Q: What does DFT-PBEsol give for YGeS(1 0 0) (space group P4/nmm, #129) (11.2 Å film)?
A: The density of states within about 0.2 eV of the Fermi level is 0.377 states/eV per atom.

Task: estimate the r²SCAN+D4 result for La4AsPTe2 (space group Pmm2, #25) (remark: doubtful: it includes the strain energy of another functional's geometry).
Answer: formation energy -1.90 eV/atom

Task: estimate the DFT-HSE06 result for Mo5Ag(1 1 0) (space group C2/m, #12) (7.7 Å film).
Answer: density of states within about 0.2 eV of the Fermi level 0.639 states/eV per atom

Task: estimate the DFT-PBEsol result for a (110)-oriented film of Zr3Te (about 10 Å thick, with S for the outermost Te).
Answer: mean distance to the nearest neighbour 2.886 Å, height between the outermost atoms 7.574 Å and distance from a replaced site to the nearest atom of the rest of the film 2.771 Å